We ran r2SCAN on the Ca_Ag defect in AgBi₂O₃F in P2₁/m (on 1 of 4 sublattice sites) and found that its substitution energy is -3.76 eV.
We ran r2SCAN on the Ga_Si defect (site 3 of 3) in GeSiCSn in Cm (8.33% Ga doping) and found that its density of states within about 0.4 eV of the Fermi level is 0.092 states/eV per atom.
We ran PBEsol on the (100) surface of In₃P₂As in Pmn2₁ (6.3 Å slab) and found that its electron affinity is 4.63 eV.
When a slab cut parallel to the (100) plane of Mg₄Pt₂Ga₃ (thickness: approx. 14 Å, indexing: ordered cell, substitution: Li for outermost Mg) is calculated with SCAN+rVV10, the density of states within about 0.2 eV of the Fermi level is 0.371 states/eV per atom.